α-cristobalite SiO2(101) with 4.9 single silanols per nm², band of the skeletal bend at CH bonded to two C and Hf (mixed with the bend of CH bonded to two C and Hf; skeletal bend at Hf bonded to six C and two O; the highest in wavenumber of 3 such; one mode per cell) at the reacting site after the step O-H* + Hf(MeCp)2Me(OMe) → O-Hf(MeCp)Me(OMe)* + MeCpH, 1.6 nm² cell
functional: r2SCAN+rVV10
remark: not checked against measurements; the product may have lower forms
infrared intensity (per cell, field normal to the surface): 0.6 km/mol